First-principles data

bilayer of WSSe (Se-W-S from the bottom) on WSSe (S-W-Se from the bottom) with its upper layer shifted 1/6 of the cell's long diagonal from AbA AbA stacking, at -4% biaxial strain, sites lettered from the bottom, anions in capitals, AbA BcB is at 1/3; r2SCAN+rVV10 (remark: not checked against measurements); relative energy with respect to AbA BcB stacking: 32.66 meV per unit cell; interlayer distance between facing atomic planes: 3.650 angstrom; potential step (top vacuum minus bottom vacuum): -3.6 mV